Simulation summary

r2SCAN predicts that LaIr2P2 [I4/mmm] has a colour CIELAB (L*) of 74, a colour CIELAB (a*) of 0.00, a colour CIELAB (b*) of 9 and a colour CIELAB (C*) of 9.

r2SCAN predicts that rhombohedral Sc₄Au₂ZnGa [R3̄m, no. 166] has a colour CIELAB (L*) of 70, a colour CIELAB (a*) of 0.00, a colour CIELAB (b*) of -2 and a colour CIELAB (C*) of 2.

r2SCAN gives orthorhombic Ce₃B₂N₄ [Immm, no. 71] a colour CIELAB (L*) of 67, a colour CIELAB (a*) of -4, a colour CIELAB (b*) of 4 and a colour CIELAB (C*) of 6.

r2SCAN predicts that monoclinic CaZnGe₂ [P2₁/m, no. 11] has a colour CIELAB (L*) of 74, a colour CIELAB (a*) of 1, a colour CIELAB (b*) of -1 and a colour CIELAB (C*) of 2.

r2SCAN predicts that Y2FeB6 [Pbam] has a colour CIELAB (L*) of 73, a colour CIELAB (a*) of 0.00, a colour CIELAB (b*) of 2 and a colour CIELAB (C*) of 2.

r2SCAN gives hexagonal LiIr [P6̄m2, no. 187] a colour CIELAB (L*) of 75, a colour CIELAB (a*) of -3, a colour CIELAB (b*) of -10 and a colour CIELAB (C*) of 10.

r2SCAN gives tetragonal ScFeRh₂ [P4/mmm, no. 123] a colour CIELAB (L*) of 78, a colour CIELAB (a*) of 5, a colour CIELAB (b*) of 1 and a colour CIELAB (C*) of 5.

r2SCAN gives HfPd6Au5 [Cmmm] a colour CIELAB (L*) of 80, a colour CIELAB (a*) of 2, a colour CIELAB (b*) of -1 and a colour CIELAB (C*) of 2.

r2SCAN+rVV10 predicts that orthorhombic TlAuSe [Imma, no. 74] has a colour CIELAB (L*) of 71, a colour CIELAB (a*) of -1, a colour CIELAB (b*) of -2 and a colour CIELAB (C*) of 2.

r2SCAN predicts that hexagonal YMnC₂ [P6₃/mmc, no. 194] has a colour CIELAB (L*) of 63, a colour CIELAB (a*) of 2, a colour CIELAB (b*) of -5 and a colour CIELAB (C*) of 5.

r2SCAN predicts that MoNi4Cu2 [Cmmm] has a colour CIELAB (L*) of 86, a colour CIELAB (a*) of -1, a colour CIELAB (b*) of 2 and a colour CIELAB (C*) of 2.

r2SCAN gives orthorhombic HgPdIr₂O₆ [Cmmm, no. 65] a colour CIELAB (L*) of 67, a colour CIELAB (a*) of -7, a colour CIELAB (b*) of 0.00 and a colour CIELAB (C*) of 7.

r2SCAN gives tetragonal CaY₃Mg₄ [P4/mmm, no. 123] a colour CIELAB (L*) of 77, a colour CIELAB (a*) of 2, a colour CIELAB (b*) of 1 and a colour CIELAB (C*) of 2.

r2SCAN gives tetragonal Sr₂YAu₂ [P4/mbm, no. 127] a colour CIELAB (L*) of 83, a colour CIELAB (a*) of 2, a colour CIELAB (b*) of 0.00 and a colour CIELAB (C*) of 2.

r2SCAN gives monoclinic Y₄Pt₂In₅ [P2/m, no. 10] a colour CIELAB (L*) of 78, a colour CIELAB (a*) of 0.00, a colour CIELAB (b*) of 5 and a colour CIELAB (C*) of 5.

r2SCAN predicts that orthorhombic Hf₃Ni₂Si₃ [Cmcm, no. 63] has a colour CIELAB (L*) of 75, a colour CIELAB (a*) of -1, a colour CIELAB (b*) of 3 and a colour CIELAB (C*) of 3.